{"compound": "MgGa2Sn", "space_group": "P4/mmm", "method": "r2SCAN", "real part of the dielectric function at 633 nm": -39, "imaginary permittivity ε″ at 633 nm": 20}